Computed values

- CsAgO (space group I4/mmm, no. 139), substitutional Ni on the Ag site, 1 in 12: DFT-HSE06 calculated largest eigenvalue gap in the neighborhood of the Fermi level 2.139 eV, calculated gap between the highest occupied and lowest unoccupied levels 2.139 eV, M_tot per cell 1 μ_B, maximum local spin moment 0.973 μ_B
- chalcopyrite BeSiP2, substitutional Cu on the Be site, 1 in 16: DFT-r2SCAN unit-cell edge length a 5.121 angstrom, c-axis lattice parameter 10.22 angstrom, mean distance between the dopant and its 4 nearest neighbours 2.243 angstrom, per-atom volume change ΔV/V_0 0.335 %
- Zr2AlC (space group R-3m), neutral Zr vacancy, 28-atom cell, from the pure elements: DFT-r2SCAN defect formation enthalpy ΔH_f 5.42 eV
- Pt2NiSi4 (space group R-3m, no. 166), neutral Si vacancy (9-fold site), 28-atom cell, from the pure elements: r2SCAN+SOC defect formation enthalpy ΔH_f 1.71 eV